Computed values

We ran ωB97X-D3(BJ) on the reactant complex of the gas-phase oxidative addition Pt(acac)2 + N2H4 → Pt(acac)2(NH2)2 (singlet; acac: acetylacetonate) and found that its entropy at 298 K and 1 bar relative to the separated reactants is -143.1 J/(mol K) and its total Hirshfeld charge on the first reactant's atoms is -0.20 e.
We ran TASK on r2SCAN geometries on anatase TiO2 (I41/amd) with H on 3.12% of the O sites (1.8×10²¹ cm⁻³) (periodic array of neutral dopants, at the undoped r2SCAN lattice, no spin-orbit coupling) (remark: not checked against measurements; the Fermi level is uncertain) and found that its Fermi level above the conduction band edge is 0.405 eV.
We ran r2SCAN ΔSCF on r2SCAN+rVV10 geometries on a surface Ta atom (bonded to 5 N, and to Se of the adsorbate; 0.6 Å below the adsorbate-free surface's top heavy atom) beside reacted H2Se (split into HSe (on Ta) and H (on N)) on adsorbate-free cubic-phase TaN(100) with structural distortion (surface coverage 0.65 nm⁻²) (remark: its lab check passed, but had no case like this; the thin slab distorts; the surface is metastable, as it has a lower form; the slab is probably too thin, so it may be 0.4 eV off; other products may be lower) and found that its core-level Ta 4f7/2 binding-energy shift (relative to the substrate's own line) is -0.22 eV, its initial-state part of the Ta 4f7/2 shift (relative to the substrate's own line) is -0.24 eV and its final-state (screening) part of the Ta 4f7/2 shift (relative to the substrate's own line) is 0.02 eV.
When a Ga vacancy near the interface of Al2O3 on In0.5Ga0.5As(110) (9.1 Å into the In0.5Ga0.5As from interface 2, the lower (110) face of In0.5Ga0.5As against Al2O3, at a site bonded to 4 As) is calculated with DFT-HSE06 (remark: one site in one model), the net spin moment (charge state -1) is 2 μB, the shortest distance across the vacancy, As-As (charge state -1) is 3.61 Å and the largest Hirshfeld spin of one atom, on As (charge state -1) is 0.54 μB.